InAlSe₃ (Cc, #9), In-site Ti (TiIn), 1 out of 6
functional: r2SCAN+D3(BJ)
lattice constant a: 3.917 Å
unit cell dimension b: 20.16 Å
c: 6.396 Å
average distance from the dopant site to its 6 nearest neighbors: 2.637 Å
relative change in mean atomic volume: -1.387 %